DFT results

Crystal	Case	Theory	Voronoi spin population of the atom [electrons]
m-HfO₂	C–Li complex (C_O–Liᵢ), charge 0, spin 1/2, on the O site with 4 Hf at a mean 2.20 Å, about C1 symmetry, nucleus: C with 1 Li at 2.09 Å and 4 Hf at 2.17 to 2.31 Å, part of the defect and with the most spin	r2SCAN on HSE06 geometries	0.686